With HSE06 + spin-orbit coupling, we obtain for tetragonal BiOI (space group P4/nmm) an undoped Seebeck coefficient at 900 K in the density-of-states scattering model of -1042 μV K⁻¹.

With r2SCAN + spin-orbit coupling, we obtain for As8Te9 (space group R-3m, No. 166) (remark: The undoped crystal's own electrons and holes change the coefficient by 10 μV/K or more up to 10¹⁹ per cm³ at 300 K, up to 10²⁰ at 600 K and up to 10²⁰ at 900 K, and the second set's often at heavier doping and lower temperature too. Those values, of which some even have their sign reversed, hang on the overlap, and on giving electrons and holes the same relaxation time. r2SCAN can close a real gap. HSE06 gives these bands no gap) an undoped Seebeck coefficient at 300 K in the density-of-states scattering model of 0 μV K⁻¹, an undoped Seebeck coefficient at 600 K in the density-of-states scattering model of -9 μV K⁻¹ and an undoped Seebeck coefficient at 900 K in the density-of-states scattering model of -12 μV K⁻¹.

With r2SCAN + spin-orbit coupling, we obtain for LaInOSe2 (space group P4/nmm) (remark: The undoped crystal's own electrons and holes change the coefficient by 10 μV/K or more up to 10¹⁸ per cm³ at 900 K, and the second set's often at heavier doping and lower temperature too. Those values hang on the gap, and on giving electrons and holes the same relaxation time. r2SCAN usually makes a gap too narrow. HSE06 gives these bands a gap of 1.59 eV) an undoped Seebeck coefficient at 600 K in the density-of-states scattering model of -33 μV K⁻¹.

With HSE06 + spin-orbit coupling, we obtain for Ba3Te2Se (space group P-3m1, No. 164) an undoped Seebeck coefficient at 900 K in the density-of-states scattering model of -448 μV K⁻¹.

With r2SCAN + spin-orbit coupling, we obtain for Sc2S3 (space group Fddd, No. 70) an undoped Seebeck coefficient at 600 K in the density-of-states scattering model of -284 μV K⁻¹.

Calculations on Au2HfTe3 (space group C2/m, No. 12) with r2SCAN + spin-orbit coupling (remark: The undoped crystal's own electrons and holes change the coefficient by 10 μV/K or more up to 10¹⁹ per cm³ at 600 K and up to 10²⁰ at 900 K, and the second set's often at heavier doping and lower temperature too. Those values, of which some even have their sign reversed, hang on the gap, and on giving electrons and holes the same relaxation time. r2SCAN usually makes a gap too narrow. HSE06 gives these bands a gap of 0.71 eV) yield an undoped Seebeck coefficient at 900 K in the density-of-states scattering model of 9 μV K⁻¹.

With r2SCAN + spin-orbit coupling, we obtain for stibnite Sb2S3 an undoped Seebeck coefficient at 600 K in the density-of-states scattering model of -742 μV K⁻¹.

With HSE06 + spin-orbit coupling, we obtain for Ba2AgSbO6 (space group I4/m, No. 87) an undoped Seebeck coefficient at 900 K in the density-of-states scattering model of -733 μV K⁻¹.

Calculations on La2BiN (space group P4/nmm, No. 129) with r2SCAN + spin-orbit coupling (remark: The undoped crystal's own electrons and holes change the coefficient by 10 μV/K or more up to 10²⁰ per cm³ at 300 K, up to 10²⁰ at 600 K and up to 10²¹ at 900 K, and the second set's often at heavier doping and lower temperature too. Those values, of which some even have their sign reversed, hang on the overlap, and on giving electrons and holes the same relaxation time. r2SCAN can close a real gap) yield an undoped Seebeck coefficient at 300 K in the density-of-states scattering model of -6 μV K⁻¹.

With HSE06 + spin-orbit coupling, we obtain for Sr6SbP3 (space group P21/m, No. 11) an undoped Seebeck coefficient at 600 K in the density-of-states scattering model of -1029 μV K⁻¹.

With r2SCAN + spin-orbit coupling, we obtain for hexagonal Mg3BN3 an undoped Seebeck coefficient at 900 K in the density-of-states scattering model of -994 μV K⁻¹.

Calculations on C6H4Cu2N4S2 (space group P21/c) with HSE06 + spin-orbit coupling yield an undoped Seebeck coefficient at 900 K in the density-of-states scattering model of 976 μV K⁻¹.